Simulation summary

Y3Al5N8 (space group No. 8) was studied in PET-OMat-S (machine-learned potential), where its isotropic shear modulus μ (Hill approximation) equals 53.39 GPa, its Young's modulus (Voigt–Reuss–Hill average) equals 142.4 GPa, its isotropic Poisson ratio (VRH) equals 0.334, its polycrystalline longitudinal elastic wave velocity v_l equals 7.294 km/s, its polycrystalline shear wave velocity equals 3.643 km/s and its Debye temperature from elastic wave velocities equals 514.2 K.

Within MACE-MPA-0 (machine-learned potential), Na6O2ClI (space group No. 123) is found to have an isotropic shear modulus μ (Hill approximation) of 21.84 GPa, a Young's modulus (Voigt–Reuss–Hill average) of 52.50 GPa, a stiffness matrix element C11 of 56.87 GPa, a stiffness matrix element C12 of 16.37 GPa, a stiffness matrix element C13 of 15.44 GPa and a stiffness matrix element C33 of 56.08 GPa.

AuAg2Sn (space group P-6m2) was studied in PBEsol, where its isotropic shear modulus μ (Hill approximation) equals 13.68 GPa, its Young's modulus (Voigt–Reuss–Hill average) equals 39.23 GPa, its stiffness matrix element C11 equals 122.2 GPa, its stiffness matrix element C12 equals 89.72 GPa, its stiffness matrix element C13 equals 79.43 GPa and its stiffness matrix element C33 equals 144.7 GPa.

Within Stillinger-Weber (force field), zinc-blende cadmium sulfide is found to have an isotropic shear modulus μ (Hill approximation) of 41.66 GPa, a Young's modulus (Voigt–Reuss–Hill average) of 101.8 GPa, a stiffness matrix element C11 of 108.0 GPa, a stiffness matrix element C12 of 37.56 GPa, a stiffness matrix element C44 of 46.58 GPa and an isotropic Poisson ratio (VRH) of 0.222. When CdS (P63mc) is measured, the shear modulus is 15 GPa, the Young's modulus is 45 GPa and the Poisson's ratio is 0.38.

TiIrNi2Si8 (space group No. 65) was studied in PET-OMat-S (machine-learned potential), where its isotropic shear modulus μ (Hill approximation) equals 60.62 GPa and its Young's modulus (Voigt–Reuss–Hill average) equals 158.9 GPa.

CaMnBiBr (space group No. 25) was studied in MACE-MPA-0 (machine-learned potential) (remark: not the ground state; doubtful: it relaxed to a cell whose proportions differ from the given one's by over 8%), where its isotropic shear modulus μ (Hill approximation) equals 12.90 GPa, its Young's modulus (Voigt–Reuss–Hill average) equals 34.06 GPa, its isotropic Poisson ratio (VRH) equals 0.320, its polycrystalline longitudinal elastic wave velocity v_l equals 3.031 km/s, its polycrystalline shear wave velocity equals 1.561 km/s and its Debye temperature from elastic wave velocities equals 167.3 K.

Within PET-OMat-S (machine-learned potential), TiNb3CN3 (space group No. 123) is found to have an isotropic shear modulus μ (Hill approximation) of 130.1 GPa, a Young's modulus (Voigt–Reuss–Hill average) of 338.1 GPa, a stiffness matrix element C11 of 572.3 GPa, a stiffness matrix element C12 of 136.7 GPa, a stiffness matrix element C13 of 135.3 GPa and a stiffness matrix element C33 of 562.3 GPa.

silver metagermanate (space group No. 36) was studied in MACE-MPA-0 (machine-learned potential), where its isotropic shear modulus μ (Hill approximation) equals 19.81 GPa, its Young's modulus (Voigt–Reuss–Hill average) equals 53.54 GPa, its isotropic Poisson ratio (VRH) equals 0.351, its polycrystalline longitudinal elastic wave velocity v_l equals 3.736 km/s, its polycrystalline shear wave velocity equals 1.789 km/s and its Debye temperature from elastic wave velocities equals 242.7 K.

Within PET-OMat-S (machine-learned potential), ZrNbMo2N4 (space group No. 10) is found to have an isotropic shear modulus μ (Hill approximation) of 175.1 GPa and a Young's modulus (Voigt–Reuss–Hill average) of 437.4 GPa.

In2GaAlO6 (space group P-6m2) was studied in MACE-MPA-0 (machine-learned potential), where its isotropic shear modulus μ (Hill approximation) equals 77.39 GPa, its Young's modulus (Voigt–Reuss–Hill average) equals 201.2 GPa, its stiffness matrix element C11 equals 255.0 GPa, its stiffness matrix element C12 equals 135.4 GPa, its stiffness matrix element C13 equals 114.8 GPa and its stiffness matrix element C33 equals 269.1 GPa.

ScCu2AlO4 (space group No. 164) was studied in SevenNet-l3i5 (machine-learned potential), where its isotropic shear modulus μ (Hill approximation) equals 50.64 GPa, its Young's modulus (Voigt–Reuss–Hill average) equals 136.3 GPa, its stiffness matrix element C11 equals 199.5 GPa, its stiffness matrix element C12 equals 83.95 GPa, its stiffness matrix element C13 equals 98.09 GPa and its stiffness matrix element C33 equals 465.8 GPa.

Within MACE-MPA-0 (machine-learned potential), LaYNb2O8 (space group No. 5) is found to have an isotropic shear modulus μ (Hill approximation) of 47.65 GPa and a Young's modulus (Voigt–Reuss–Hill average) of 126.3 GPa.

CrVPt2Cd2 (space group R3m) was studied in PET-OMat-S (machine-learned potential) (remark: not the ground state), where its isotropic shear modulus μ (Hill approximation) equals 12.31 GPa, its Young's modulus (Voigt–Reuss–Hill average) equals 35.52 GPa, its stiffness matrix element C11 equals 118.3 GPa, its stiffness matrix element C12 equals 85.18 GPa, its stiffness matrix element C13 equals 100.7 GPa and its stiffness matrix element C33 equals 143.4 GPa.

Within rigid-ion Morse (force field), Ca2ZrTiO6 (space group No. 123) is found to have an isotropic shear modulus μ (Hill approximation) of 97.99 GPa, a Young's modulus (Voigt–Reuss–Hill average) of 248.8 GPa, a stiffness matrix element C11 of 311.7 GPa, a stiffness matrix element C12 of 140.0 GPa, a stiffness matrix element C13 of 87.21 GPa and a stiffness matrix element C33 of 368.4 GPa.

Within MACE-MPA-0 (machine-learned potential), SrAl2HfO6 (space group No. 123) is found to have an isotropic shear modulus μ (Hill approximation) of 107.4 GPa, a Young's modulus (Voigt–Reuss–Hill average) of 269.6 GPa, a stiffness matrix element C11 of 298.9 GPa, a stiffness matrix element C12 of 146.0 GPa, a stiffness matrix element C13 of 104.0 GPa and a stiffness matrix element C33 of 349.9 GPa.

InAlPBi (space group Pm) was studied in LDA (remark: doubtful), where its isotropic shear modulus μ (Hill approximation) equals 24.36 GPa, its Young's modulus (Voigt–Reuss–Hill average) equals 63.85 GPa, its isotropic Poisson ratio (VRH) equals 0.310, its polycrystalline longitudinal elastic wave velocity v_l equals 3.929 km/s, its polycrystalline shear wave velocity equals 2.060 km/s and its Debye temperature from elastic wave velocities equals 227.0 K.

Pb2CdCl6 (space group No. 156) was studied in rev-vdW-DF2, where its isotropic shear modulus μ (Hill approximation) equals 7.63 GPa, its Young's modulus (Voigt–Reuss–Hill average) equals 20.18 GPa, its stiffness matrix element C11 equals 36.15 GPa, its stiffness matrix element C12 equals 20.63 GPa and its stiffness matrix element C13 equals 12.84 GPa.

metacinnabar (mercury sulfide) was studied in PBEsol, where its isotropic shear modulus μ (Hill approximation) equals 15.29 GPa, its Young's modulus (Voigt–Reuss–Hill average) equals 42.29 GPa, its stiffness matrix element C11 equals 70.46 GPa, its stiffness matrix element C12 equals 54.82 GPa, its stiffness matrix element C44 equals 23.90 GPa and its isotropic Poisson ratio (VRH) equals 0.383. In the lab, it shows a C11 of 81.3 GPa (β, 300 K), a C12 of 62.2 GPa (cubic) and a C44 of 26.4 GPa (β, 300 K).

cubic perovskite sodium antimonate was studied in r²SCAN, where its isotropic shear modulus μ (Hill approximation) equals 120.5 GPa, its Young's modulus (Voigt–Reuss–Hill average) equals 295.9 GPa, its stiffness matrix element C11 equals 410.9 GPa, its stiffness matrix element C12 equals 66.29 GPa and its stiffness matrix element C44 equals 94.54 GPa.

YbMg2Sb2 (space group P-3m1) was studied in r²SCAN (remark: 4f levels left out), where its isotropic shear modulus μ (Hill approximation) equals 31.69 GPa, its Young's modulus (Voigt–Reuss–Hill average) equals 77.28 GPa, its stiffness matrix element C11 equals 91.36 GPa, its stiffness matrix element C12 equals 30.29 GPa and its stiffness matrix element C13 equals 23.01 GPa.

Sr2ZrTiO6 (space group No. 38) was studied in SevenNet-l3i5+D3(BJ) (machine-learned potential), where its isotropic shear modulus μ (Hill approximation) equals 37.78 GPa, its Young's modulus (Voigt–Reuss–Hill average) equals 103.6 GPa, its isotropic Poisson ratio (VRH) equals 0.371, its polycrystalline longitudinal elastic wave velocity v_l equals 6.057 km/s, its polycrystalline shear wave velocity equals 2.739 km/s and its Debye temperature from elastic wave velocities equals 385.9 K.

Within PET-MAD-S 1.6 (machine-learned potential), Ta6NbC7 (space group No. 166) is found to have an isotropic shear modulus μ (Hill approximation) of 137.4 GPa, a Young's modulus (Voigt–Reuss–Hill average) of 348.1 GPa, a stiffness matrix element C11 of 425.2 GPa, a stiffness matrix element C12 of 132.0 GPa, a stiffness matrix element C13 of 191.2 GPa and a stiffness matrix element C33 of 360.7 GPa.

ZrSiC2 (space group No. 186) was studied in PET-OMAD-S (machine-learned potential), where its isotropic shear modulus μ (Hill approximation) equals 56.21 GPa, its Young's modulus (Voigt–Reuss–Hill average) equals 151.0 GPa, its stiffness matrix element C11 equals 260.1 GPa, its stiffness matrix element C12 equals 99.39 GPa, its stiffness matrix element C13 equals 103.8 GPa and its stiffness matrix element C33 equals 312.4 GPa.

Within PBE, Sn3GeSi2 (space group No. 156) (remark: doubtful) is found to have an isotropic shear modulus μ (Hill approximation) of 30.52 GPa, a Young's modulus (Voigt–Reuss–Hill average) of 76.64 GPa, a stiffness matrix element C11 of 95.26 GPa, a stiffness matrix element C12 of 39.24 GPa, a stiffness matrix element C13 of 22.93 GPa and a stiffness matrix element C33 of 110.1 GPa.

Pb3Cd2S4Se (space group No. 160) was studied in MACE-MPA-0 (machine-learned potential), where its isotropic shear modulus μ (Hill approximation) equals 17.52 GPa, its Young's modulus (Voigt–Reuss–Hill average) equals 47.38 GPa, its isotropic Poisson ratio (VRH) equals 0.352, its polycrystalline longitudinal elastic wave velocity v_l equals 3.307 km/s, its polycrystalline shear wave velocity equals 1.581 km/s and its Debye temperature from elastic wave velocities equals 181.1 K.

Within RPBE+D3, GeSSe (space group No. 156) is found to have an isotropic shear modulus μ (Hill approximation) of 21.94 GPa, a Young's modulus (Voigt–Reuss–Hill average) of 54.44 GPa, a stiffness matrix element C11 of 127.0 GPa, a stiffness matrix element C12 of 37.22 GPa, a stiffness matrix element C13 of 10.21 GPa and a stiffness matrix element C33 of 29.86 GPa.

Within MACE-MPA-0 (machine-learned potential), Cr4CN3 (space group No. 221) (remark: not the ground state) is found to have an isotropic shear modulus μ (Hill approximation) of 101.4 GPa, a Young's modulus (Voigt–Reuss–Hill average) of 262.8 GPa, a stiffness matrix element C11 of 448.2 GPa, a stiffness matrix element C12 of 98.16 GPa, a stiffness matrix element C44 of 69.20 GPa and an isotropic Poisson ratio (VRH) of 0.296.

Within PBE, Na3As-type sodium phosphide is found to have an isotropic shear modulus μ (Hill approximation) of 14.61 GPa, a Young's modulus (Voigt–Reuss–Hill average) of 36.73 GPa, a stiffness matrix element C11 of 49.18 GPa, a stiffness matrix element C12 of 20.62 GPa and a stiffness matrix element C13 of 6.61 GPa.

Within PBE, ordered Al0.5Ga0.5N (space group No. 156) is found to have an isotropic shear modulus μ (Hill approximation) of 112.1 GPa, a Young's modulus (Voigt–Reuss–Hill average) of 279.4 GPa, a stiffness matrix element C11 of 348.9 GPa, a stiffness matrix element C12 of 119.8 GPa and a stiffness matrix element C13 of 86.31 GPa.

L12 Pt3Cd was studied in PET-OMAD-S (machine-learned potential), where its isotropic shear modulus μ (Hill approximation) equals 57.18 GPa, its Young's modulus (Voigt–Reuss–Hill average) equals 156.3 GPa, its stiffness matrix element C11 equals 241.5 GPa, its stiffness matrix element C12 equals 172.9 GPa, its stiffness matrix element C44 equals 80.60 GPa and its isotropic Poisson ratio (VRH) equals 0.367.

Within SevenNet-l3i5 (machine-learned potential), Y2Sc3InN6 (space group P3m1) is found to have an isotropic shear modulus μ (Hill approximation) of 104.6 GPa, a Young's modulus (Voigt–Reuss–Hill average) of 262.4 GPa, a stiffness matrix element C11 of 326.7 GPa, a stiffness matrix element C12 of 111.3 GPa, a stiffness matrix element C13 of 98.72 GPa and a stiffness matrix element C33 of 329.0 GPa.

In2Ga3PAs4 (space group R3m) was studied in PET-MAD-S 1.6+D3(BJ) (machine-learned potential), where its isotropic shear modulus μ (Hill approximation) equals 34.52 GPa, its Young's modulus (Voigt–Reuss–Hill average) equals 87.61 GPa, its stiffness matrix element C11 equals 113.7 GPa, its stiffness matrix element C12 equals 39.45 GPa, its stiffness matrix element C13 equals 33.03 GPa and its stiffness matrix element C33 equals 130.3 GPa.